DFT results

barium metatantalate in P$\bar{3}$1m | hybrid DFT (HSE06) | formation energy -3.1 eV per atom
Mo2AlC MAX phase in P63/mmc | DFT (r2SCAN) | formation energy -0.2 eV per atom
PdTeSe in P$\bar{3}$m1 | rev-vdW-DF2 | formation energy -0.3 eV per atom
ordered Mg$_{0.5}$Cd$_{0.5}$Se in P$\bar{4}$m2 | r2SCANh | formation energy -1.2 eV per atom